aqueous [Mn(C4H4O6)(H2O)4]⁺ ion, octahedral, quintet, ligand bound by 1 alcohol O and 1 carboxyl O, protonated at alcohol O and carboxyl O; ligand, in any protonation state: L-tartrate by B3LYP-D4/C-PCM with 12 explicit outer waters -> mean Mn–O(alcohol) bond length 1.845 Å, average bond distance between Mn and the carboxyl O of the ligand 1.920 Å, mean Mn–O(H2O) bond length 2.145 Å, number of solute–H···OH₂ hydrogen bonds to the outer waters 8, number of solute–outer water hydrogen bonds with the solute as acceptor 4